First-principles data

When the reaction HexSH → C6H13S* + H* (by S-H scission, opening one of the surface's Si-O bonds; HexSH = hexanethiol) on amorphous SiO2 with a methylated surface, used as a model of SiOCH, having 2.8 Si-CH3 and 1.4 OH per square nanometer (cell footprint 1.45 nm²) is calculated with ωB97M-V//r2SCAN+rVV10 (remark: r2SCAN+rVV10 missed its lab check on barriers; one patch of a glass that a learned potential made; the slab may have a lower form), the activation energy E_a referenced to the adsorbed state is 2.03 eV and the E_TS − E(separated reactants) is 1.11 eV.

We ran RPBE//r2SCAN+rVV10 on the reaction SiH3Cl(g) → SiH3* + Cl* (dissociative adsorption) at two neighbouring atoms of a step's edge (bare Si and bare Si) on otherwise H-terminated Si(001)-(2×1) with nonrebonded SB steps (cell cross-section 4.73 nm² parallel to the surface) (remark: r2SCAN+rVV10 missed its lab check on barriers; a spin crossing wasn't calculated) and found that its E_a (relative to the adsorbed state) is 0.42 eV, its saddle-point energy relative to the separated reactants is 0.67 eV, its activation energy for the back reaction is 2.18 eV and its effective energy barrier (largest climb from any state to any later state on the path) is 0.67 eV.